compound; space group; system; functional; remark; result
Ba4BiSe2; I41/amd; neutral Se vacancy, 28-atom cell; AM05; doubtful: the average over energy may be far from the value at the Fermi level itself, and can even change the other way; density of states within about 0.4 eV of the Fermi energy 0.696 states/eV per atom
Co₃NiO₈; R3̄m, no. 166; Ni_Co× center, 24-site supercell; rVV10; -; "density of states within about 0.4 eV of the Fermi energy 0.639 states/eV per atom; spin polarization near E_F -53.48 %; total spin magnetic moment of the cell 4.88 μ_B; largest local magnetic moment (spin contribution) 0.718 μ_B"
Zr₄SnSe₅Te₅; P3m1, no. 156; -; HSE06+D3(BJ); -; density of states within about 0.4 eV of the Fermi energy 0.156 states/eV per atom
Co₂ZrSi₂; I4/mmm, no. 139; Na_Zr center, 1/5 substitution; GGA-PBEsol; -; density of states within about 0.4 eV of the Fermi energy 0.534 states/eV per atom
Hf₂Ta₃Si₄; P2₁/c, no. 14; -; r²SCAN+SOC; -; density of states within about 0.4 eV of the Fermi energy 0.321 states/eV per atom
HfRh6Sb; P4/mmm; neutral Sb vacancy, 32-atom cell; r²SCAN+SOC; -; density of states within about 0.4 eV of the Fermi energy 0.784 states/eV per atom
AgCu8In3; P3m1; neutral In vacancy (next to 12 Cu and 4 In), 36-atom cell; r²SCAN+D4; -; density of states within about 0.4 eV of the Fermi energy 0.337 states/eV per atom
MgSc₃Ru₂; P4/mmm, no. 123; Ag_Mg center, x_Ag = 11.1%; r²SCAN+SOC; -; density of states within about 0.4 eV of the Fermi energy 0.564 states/eV per atom
Mg₄Au₂Zn; R3̄m, no. 166; Au_Mg× center (11-fold site), 28-site supercell; N12; -; density of states within about 0.4 eV of the Fermi energy 0.307 states/eV per atom
MnGa; R3̄m, no. 166; Hg_Ga center (site 2 of 3), 1/13 substitution; HSE; -; "density of states within about 0.4 eV of the Fermi energy 0.390 states/eV per atom; spin polarization near E_F -47.59 %; total spin magnetic moment of the cell 46.32 μ_B; largest local magnetic moment (spin contribution) 3.850 μ_B"
Ba₃Pd₇In₂; C2/m, no. 12; Pb_In center, 1/6 substitution; HSE; -; density of states within about 0.4 eV of the Fermi energy 0.336 states/eV per atom
NbRu₂Pt; P4/mmm, no. 123; Mo_Nb center, 1/8 substitution; HSE; -; density of states within about 0.4 eV of the Fermi energy 0.478 states/eV per atom